Compound & Case & Theory & Remark & Zn 1s XPS binding energy shift (initial-state approximation) referenced to the mean of all Zn sites in the defect-free film [eV] & Initial-state contribution to the Zn 1s binding energy shift, referenced to the same atom with no defect present [eV] \\
\hline
Ga-Zn-O in the amorphous phase (Ga:Zn at. ratio 1:1) & Zn atom (bonded to 4 O; 2.35 Å from the defect) at interstitial H (charge -1; as a hydroxyl; nearest metals Zn at 2.4 Å, Ga at 2.4 Å, Zn at 2.4 Å, Zn at 2.6 Å and Ga at 3.2 Å) & r²SCAN & not checked against measurements; a learned potential made the glass; metals trap two of the electrons; includes a lasting rearrangement of the glass; without the cell's charged background, about 0.2 eV higher per unit of positive charge; with the core hole its sign may differ & 0.00 & -0.11 \\